{"formula": "CaSnO3", "sg": "Pnma", "case": "carriers: electrons, per-atom: 0.05", "xc": "GGA-PBEsol", "SC transition temperature (electron-doped, 0.05 e⁻/atom) [K]": 1.3, "superconducting critical temperature T_c at an electron doping of 0.05 per atom (anisotropic theory) [K]": 1.3, "electron-phonon coupling strength with 0.05 extra electrons per atom": 0.39, "Allen-Dynes logarithmic average frequency ω_ln for n-type doping of 0.05 carriers per atom [meV]": 35.9}